Calculations on Mg3Zr12O2 [#165] with r2SCAN yield an energy of formation of -0.65 eV per atom. With r2SCAN, we obtain for SiPN3 [#9] an energy of formation of -0.81 eV per atom. With r2SCAN, we obtain for Cs2HfTa3O9F3 [#198] an energy of formation of -3.29 eV per atom. Calculations on Sn2O3 [#148] with optB86b-vdW yield an energy of formation of -1.60 eV per atom. With r2SCAN, we obtain for LaCuSb2 [#129] an energy of formation of -0.83 eV per atom. Calculations on GaAlSb2 [#160] with r2SCAN yield an energy of formation of -0.25 eV per atom. With r2SCAN, we obtain for ScAl3N4 [#65] an energy of formation of -1.54 eV per atom. With r2SCAN, we obtain for NbWB [#69] an energy of formation of -0.42 eV per atom. With r2SCAN, we obtain for BaTh2S4 [#63] an energy of formation of -2.23 eV per atom. Calculations on KPtGa6 [P4/mmm] with r2SCAN+rVV10 yield an energy of formation of -0.36 eV per atom. Calculations on Sr5Bi2Te2 [#166] with r2SCAN+rVV10 yield an energy of formation of -1.44 eV per atom. Calculations on MnIn30HfO48 [#148] with r2SCAN yield an energy of formation of -1.91 eV per atom. With r2SCAN+rVV10, we obtain for Li3AgZn2In2Al2S10 [#1] an energy of formation of -1.08 eV per atom. With HSE06, we obtain for chalcopyrite ZnGeAs2 an energy of formation of -0.23 eV per atom. Measurements on ZnGeAs2 (I-42d) find a formation enthalpy of -73.2 kJ/mol, or -0.19 eV/atom. Calculations on antiperovskite Mg3SbN with r2SCANh yield an energy of formation of -0.77 eV per atom. With r2SCAN+rVV10, we obtain for CdAl2SnAs4 [#121] an energy of formation of -0.38 eV per atom.